DFT results

At the r2SCAN + Landauer transport level, the [010]-tilt symmetric (203) grain boundary in MoSi₂ (C11b structure) (remark: this method missed its lab check on pure metals' clean boundaries; sensitive to the cell, as the crystal has few channels; may not be converged) shows a specific resistance of 15.5 fΩ m², a mean electron reflection probability of 67.2 % and a Landauer conductance per area of 0.04342 ×10¹⁵ S/m². According to ωB97M-V//PBE0-D3(BJ), the gas-phase reaction Mo(NtBu)2(NMe2)2 → Mo(NtBu)2H(NMe2) + MeN=CH2 (remark: not checked against measurements) has an activation enthalpy at 298 K (one step) of 182.9 kJ/mol, a Gibbs energy of activation at 298 K and 1 bar (one step) of 188 kJ/mol, a Gibbs energy of activation at 500 K and 1 bar (one step) of 190 kJ/mol and a Gibbs energy of activation at 700 K and 1 bar (one step) of 192 kJ/mol. According to CCSD(T)//ωB97X-D3(BJ), the gas-phase bond fission of (CF₃)₂CO yielding CF₃C(O)CF₂ + F (parent molecule: hexafluoroacetone) (remark: not checked against measurements) has a bond dissociation energy at 0 K of 4.84 eV. According to scalar-relativistic CCSD(T), a neutral Ir atom interacting with a neutral Au atom in vacuum (lowest-lying state found, measured from the free-atom dissociation limit) (remark: not checked against measurements) has an interaction energy (0.45 Å apart) of 7969.6 eV, an interaction energy (1 Å apart) of 334.0 eV and an interaction energy (1.1 Å apart) of 208.0 eV.